DFT results

* alpha-Al2O3 (#167), Ga substituting for Al neighboring C substituting for O, charge +3, C1 symmetry: RPBE at r2SCAN's lattice mean separation of the defect's carbon atom from 2 neighbouring oxygen atoms 1.428 angstrom
* ordered Hf0.5Zr0.5O2 (#7), C substituting for O neighboring Al substituting for Zr, polar orthorhombic phase, Hf and Zr in alternate (001) planes, charge +3, at a 3-fold site of O, C1 symmetry: PBEsol at r2SCAN's lattice mean separation of the defect's carbon atom from 2 neighbouring oxygen atoms 1.303 angstrom, mean separation of the defect's aluminum atom from 3 neighbouring oxygen atoms 1.843 angstrom